Simulation summary

With rVV10, we obtain for MgMn2O8 (P-3m1) a volume of 13.8 Å³/atom.
Calculations on Ga1 Ni1 Ru1 Zr1 (F$\bar{4}$3m, no. 216) with PBEsol yield a formation energy of -0.50 eV/atom.
With HISS, we obtain for dihafnium selenide (P6$_{3}$/mmc, no. 194) a density of states within about 0.2 eV of the Fermi level of 0.308 states/eV per atom.
Calculations on As1 Be1 Na1 (P4/nmm, no. 129) with r2SCAN+D3(BJ)-ATM yield a highest zone-centre vibration of the computed cell of 548.3 cm⁻¹.
Calculations on Ba1 Ca2 Mg1 (P4/mmm, no. 123) with HSE06 yield a theoretical band gap of 0.00 eV.
With r²SCAN, we obtain for Mo3 Nb2 Ta1 (P4/mmm, no. 123) a volume of 16.7 Å³/atom.
With r²SCAN, we obtain for ZrSi2-type hafnium disilicide (P = 8 GPa) a longest distance from Hf to its first shell of neighbours of 2.888 Å and a change in volume of -5.316 %.
Calculations on Be2CuScTe4 (I-42m) with PBEsol yield a lowest optical phonon at the zone centre (negative if imaginary) of 60.23 cm⁻¹, a mean electronic relative permittivity of 9.525 and a long-wavelength refractive index (mean over directions) of 3.086.